Computed values

InGaZnO4 in the amorphous phase, O atom (bonded to 2 In and 2 Ga; 2.54 Å from the defect) at an O vacancy (charge +2; the missing O was bonded to 1 In, 1 Ga and 1 Zn; nearest metals Ga at 2.3 Å, In at 2.5 Å, Zn at 2.7 Å, Ga at 2.7 Å and Ga at 3.2 Å) by r²SCAN (remark: not checked against measurements; a learned potential made the glass; without the cell's charged background, about 0.2 eV higher per unit of positive charge; with the core hole its sign may differ) → initial-state chemical shift of the O 1s binding energy from its mean in the defect-free film 0.89 eV, O 1s binding energy shift without final-state effects, relative to the same atom in the absence of the defect 0.39 eV